[r2SCAN+rVV10] orthorhombic cesium manganese selenide Cs2Mn3Se4 (Ibam): volume = 28.9 Å³/atom
[r2SCAN+rVV10] BaBiF6 (C222): volume = 15.7 Å³/atom
[r²SCAN] orthorhombic ruthenium silicide Ru2Si (Pnma): volume = 13.0 Å³/atom
[PBE] cubic intermetallic VMnBe4 (F-43m): volume = 9.0 Å³/atom
[r2SCAN+U] orthorhombic rubidium iron oxide Rb2FeO3 (Fmmm): volume = 20.6 Å³/atom
[HSEsol] rhombohedral intermetallic RbNa2Au3Bi2 (R-3m): volume = 27.5 Å³/atom
[r2SCAN+rVV10] Ag2BiTeI3 (Amm2): volume = 34.2 Å³/atom
[HSE06] cubic Ba1 F6 Li1 Mg1 Tl1 (F-43m): volume = 13.6 Å³/atom